Ag7 Pt3 (C2/m, #12) was studied in r²SCAN, where its ε_2 at 0.5 eV excluding the intraband (Drude) term equals 66, its ε_2 at 0.75 eV excluding the intraband (Drude) term equals 25, its ε_2 at 1 eV excluding the intraband (Drude) term equals 19, its ε_2 at 1.25 eV excluding the intraband (Drude) term equals 21, its ε_2 at 1.5 eV excluding the intraband (Drude) term equals 21 and its ε_2 at 2 eV excluding the intraband (Drude) term equals 14.

C16H15NO2 (P-1, #2) was studied in r²SCAN+rVV10, where its V/N equals 9 Å³ per atom.

Within r²SCAN, Ru2 Sc2 Zr3 (C2/m, #12) is found to have an ω_p of 2.69 eV, a √⟨v_F²⟩ of 2.42 ×10⁵ m/s, a figure of merit ρ_0λ of 17.6 ×10⁻¹⁶ Ω m², an ω_p,min of 1.96 eV, a largest intraband plasma frequency of 3.04 eV and a ρ_0λ along the best axis of 13.7 ×10⁻¹⁶ Ω m².

Within r²SCAN, Au1 Pd4 Sb3 Sr2 (P-4m2, #115) is found to have a per-atom electron population of the occupied Sb(5p) states of 3.8 and an occupied Sb 5p band centre relative to E_F of -3.22 eV.